With MACE-MPA-0 (machine-learned potential), we obtain for a (110) slab of IrMn (P4/mmm) (9.2 Å thick layer) a surface formation energy of 2.39 J m-2.
With GGA-PBE, we obtain for a (100) slab of ordered W0.5Mo0.5Si2 (C2/m) (3.9 Å thick layer) a vacuum work function of 4.47 eV.
Calculations on ordered BaSe0.75S1.25 (P1) with DFT-LDA yield a volume per atom of 28.6 A^3/atom.
With GGA-PBEsol, we obtain for In3P2As (Imm2) (remark: without LO-TO splitting) a highest phonon wavenumber at q = 0 (without LO–TO splitting) of 322 cm⁻¹.
With GGA-PBEsol, we obtain for a neutral interstitial H atom (H_i) in ordered Sc0.5In0.5N (R-3m) (biaxially strained by -2% in the (0001) plane ({111} in cubic notation), cell of 28 atoms) a maximum change in position of a host atom of 0.209 angstrom.
With GGA-PBE, we obtain for InGa2Al2As5 (R3m) a lattice parameter a of 4.122 angstrom, a lattice parameter c of 50.53 angstrom, a ρ_calc of 4.575 g/cc, an avg. NN distance rNN of 2.498 angstrom and a min. internuclear distance of 2.479 angstrom.
Calculations on a (10-10) slab of 4H-SiC (5.3 Å thick hydrogen-passivated film) with PBE+D3 yield a theoretical direct band gap of 3.213 eV. In the lab, bulk SiC (3C, F-43m) shows a smallest direct gap of 6.0 eV (298 K).
Calculations on LuScSbBi (R3m) with GGA-PBE yield a lowest zone-center optical phonon frequency (negative if imaginary) of 91.55 cm⁻¹.
Calculations on ordered W0.75Mo0.25O3 (P4/mmm) with GGA-PBEsol yield a theoretical band-gap energy of 0.21 eV.
With PBE+D3(BJ), we obtain for ordered Al0.25Ga0.75Sb (P-43m) a vt (polycrystal) of 2.412 km/s and a Debye temperature from elastic constants of 260.0 K.
With GGA-PBEsol, we obtain for Bi7Sb (Pm) (intermediate pair configuration) (remark: doubtful: the cell, or its vacuum, may be too small for this result) an energy change ΔE on forming the pair from isolated defects of -0.008 eV.
With rev-vdW-DF2, we obtain for a two-dimensional (2D) nanosheet of NiSnO2Cl2 (Pmm2) (1 monolayer) (remark: doubtful) a vacuum work function of 4.95 eV.
Calculations on a (11-20) slab of LiPt (P-6m2) (4.1 Å thick layer) with GGA-PBE yield an avg. NN distance rNN of 2.654 angstrom, a film thickness t from the outermost nuclear positions of 3.269 angstrom and a min. internuclear distance of 2.578 angstrom.
With r²SCAN+D3(BJ), we obtain for a neutral vacancy on the Sn sublattice (V_Sn) in Zn2SnGeO6 (R3) (40-atom simulation cell, with respect to the elemental phases) (remark: doubtful: it includes the strain energy of another functional's geometry) a formation energy E_f of 10.60 eV.
With GGA-PBEsol, we obtain for C substituting for N (site 1 of 3) in Ga5AlN6 (P31m) (16.7% C) a theoretical largest energy gap near the Fermi level of 2.249 eV and a theoretical occupied-unoccupied gap of 0.000 eV.
Calculations on the (0001) surface of 4H-Ge (P63/mmc) (19.7 Å film, hydrogen-capped) with PBE0 yield a theoretical direct band gap of 1.408 eV.